Calculated properties

Calculations on MnTa3B4 (space group Pmm2) with PBEsol yield a net moment of 0.23 μB/atom.